Br7MoTc in No. 13
functional: r2SCAN+rVV10
maximum magnetic moment on an individual atom: 1.92 μB
saturation magnetic polarisation J_s: 0.00 T
energy by which FM order is favored over the best competing order: -68 meV per magnetic atom

Cs3IO3Te in No. 143
functional: DFT-r2SCAN
shear elastic modulus: 4 GPa
elastic modulus: 11 GPa

BiCo2GaO5 in No. 29
functional: r2SCAN+U+rVV10
cell volume per atom: 14.1 Å^3/atom

Nb2Fe in P-3m1, (10-10) surface
functional: DFT-r2SCAN
E_vac − E_F: 3.88 eV

Co4Ge4Ta in No. 4
functional: DFT-r2SCAN
crystallographic density D_x: 9.51 g/cm³
E_hull (compound itself excluded from the hull): 75 meV/atom
crystal binding energy relative to isolated atoms: 4.86 eV/atom
total DOS at the Fermi energy: 0.11 per eV per atom

Ge5Se4S in Cmcm
functional: r2SCAN+rVV10
cell volume per atom: 25.8 Å^3/atom

Be4Fe2Rh3Si in No. 123
functional: DFT-r2SCAN
crystallographic density D_x: 7.68 g/cm³
E_hull (compound itself excluded from the hull): 154 meV/atom
crystal binding energy relative to isolated atoms: 4.99 eV/atom
total DOS at the Fermi energy: 0.33 per eV per atom

Sb6Sn5TeZn4 in No. 216
functional: r2SCAN+rVV10
cell volume per atom: 31.1 Å^3/atom